DFT results

Formula & Space group & Functional & E_vac − E_F [eV] \\
\hline
(301) CuAu6Zn2 surface & P42/mnm & r2SCAN & 4.99 \\